DFT results

According to r2SCAN+rVV10, Ag2CdGeTe2Se2 (C2) has a mean Bader basin volume (Ag) of 24.0 Å³, a mean Bader basin volume (Cd) of 23.6 Å³, a mean Bader basin volume (Ge) of 18.5 Å³, a mean Bader basin volume (Te) of 38.3 Å³ and a mean Bader basin volume (Se) of 30.8 Å³. At the r2SCAN+rVV10 level, Rb2KCl3 (Immm) shows a hole mass (along c) of 4.0 m_e, a hole mass (along a) of 4.0 m_e and a hole mass (along b) of 4.0 m_e. At the r2SCAN+rVV10 level, AgGaTe2 (P-4m2) shows an electrons per atom (filled shells, Ag 4d) of 9.9, a band centre from the valence band top (filled shells, Ag 4d) of -4.20 eV, an electrons per atom (filled shells, Ga 4s) of 1.2, a band centre from the valence band top (filled shells, Ga 4s) of -7.45 eV, an electrons per atom (filled shells, Ga 4p) of 1.8 and an electrons per atom (filled shells, Te 5s) of 1.7. At the r2SCAN meta-GGA level, La2Pd6GaSi (Pmmn) shows a reflectance (450 nm) of 46 %, a reflectance (550 nm) of 52 %, a reflectance (633 nm) of 58 % and a reflectance (650 nm) of 58 %. According to r2SCAN+rVV10, C12H12ClNO3 (P-1) has an electrons per atom (filled shells, N 2p) of 3.6, a band centre from the valence band top (filled shells, N 2p) of -6.40 eV, an electrons per atom (filled shells, Cl 3p) of 5.0 and a band centre from the valence band top (filled shells, Cl 3p) of -3.35 eV. At the r2SCAN meta-GGA level, Sc8Fe2Zn (Imm2) shows a volume of 20.6 Å³/atom. At the r2SCAN meta-GGA level, CaRh4As2 (P42/mnm) shows an interband ε2 (0.5 eV) of 47, an interband ε2 (0.75 eV) of 36, an interband ε2 (1 eV) of 35, an interband ε2 (1.25 eV) of 35, an interband ε2 (1.5 eV) of 33 and an interband ε2 (2 eV) of 28. According to r2SCAN+rVV10, CsK3ZnBi2 (P63/mmc) has an electron effective mass of 0.18 m_e. At the r2SCAN meta-GGA level, Li2PaIrO6 (R-3) shows an electrons per atom (filled shells, Pa 6d) of 1.6, a band centre from the valence band top (filled shells, Pa 6d) of -4.55 eV, an electrons per atom (filled shells, Pa 5f) of 1.5, a band centre from the valence band top (filled shells, Pa 5f) of -3.03 eV, an electrons per atom (filled shells, Ir 5d) of 6.3 and a band centre from the valence band top (filled shells, Ir 5d) of -4.54 eV. At the r2SCAN meta-GGA level, WMoRuPt (Pmmm) shows a formation energy of -0.18 eV/atom. According to r2SCAN meta-GGA, SrRh2Ge (Cmcm) has a wavelength (dip in reflectance) of 470 nm and a reflectance (dip in reflectance) of 43 %. At the r2SCAN+rVV10 level, C18H4Cl4N4S4 (P-1) shows an electrons per atom (filled shells, S 3p) of 3.7, a band centre from the valence band top (filled shells, S 3p) of -4.69 eV, an electrons per atom (filled shells, Cl 3p) of 5.0 and a band centre from the valence band top (filled shells, Cl 3p) of -4.41 eV.